Simulation summary

Compound, System, Functional, Remark, ¹⁷O C_Q [MHz]
non-crystalline InGaZnO4, "O atom (bonded to 2 In and 2 Ga; 3.08 Å from the defect) at interstitial H (charge +1; as a hydroxyl; nearest metals Zn at 2.2 Å, In at 2.6 Å, Ga at 2.7 Å, In at 2.8 Å and Ga at 2.9 Å)", LAK on r2SCAN geometries, such values missed their lab check; a learned potential made the glass, -2.54